Titanium replacing carbon in 4H-carborundum (4H structure, Ti relaxed to an interstitial-like position next to the vacant hexagonal carbon site, defect charge +2, 1×10²⁰ defects per cm³, excluding scattering by free carriers) was studied in r²SCAN + T-matrix and Boltzmann transport (remark: this method missed its lab check on dopants that give free carriers; the defect's scattering is probably a little low), where its κ_L (⊥ c, 300 K) equals 162 W m-1 K-1 and its lattice thermal conductivity along the c axis at 300 K equals 148 W m-1 K-1.